First-principles data

Task: estimate the HSE result for HfFe6Ge4Si2 (P6/mmm).
Answer: theoretical energy gap 0.00 eV

Q: What does LAK give for Nb3S10V (Pm)?
A: The theoretical energy gap is 0.99 eV.

Q: What does SevenNet-l3i5 (machine-learned potential) give for AgBGaNaO4 (I-4)?
A: The formation enthalpy is -1.66 eV per atom.

Task: estimate the HSE result for Ni3Cu (Pmm2).
Answer: density of states N(E) averaged over approximately E_F ± 0.2 eV 0.344 states/eV per atom, spin polarization ratio near the Fermi energy -32.68 % and maximum local spin moment 0.860 Bohr magnetons